{"compound": "Hf2PtS6", "space_group": "P-3m1", "system": "ε_[11-20] = +2%, uniaxial", "method": "MACE-MPA-0+D3(BJ) (machine-learned potential)", "strain energy [meV atom⁻¹]": 3.412, "tension-positive uniaxial stress [GPa]": 2.658}
{"compound": "W2Cu3Zn", "space_group": "P4/mmm", "method": "optB86b-vdW", "average volume per atom [Å^3/atom]": 13}
{"compound": "2H-ZnS", "method": "DFT-HSE06", "theoretical electronic band gap [eV]": 3.5, "experiment": "band gap 3.91 eV (2H, 2 K, gap at Gamma)"}
{"compound": "BaZn2Al2", "space_group": "P4/mmm", "method": "rSCAN", "density of states within about 0.2 eV of the Fermi energy [states/eV per atom]": 0.361}